Simulation summary

DFT (PBEsol) gives ZnBeMg2S4 (R3m, No. 160) a formation energy per atom of -1.12 eV per atom.
hybrid DFT (HSE06) gives In6N2AsPSb2 (Cm, No. 8) a formation energy per atom of 0.14 eV per atom.
DFT (LDA) predicts that Y2TeSeF2 (C2/m, No. 12) (remark: doubtful: it includes the strain energy of another functional's geometry) has a formation energy per atom of -2.81 eV per atom.
RPA@r2SCAN gives Ta2PtAl3 (R-3m) a formation energy per atom of -0.61 eV per atom.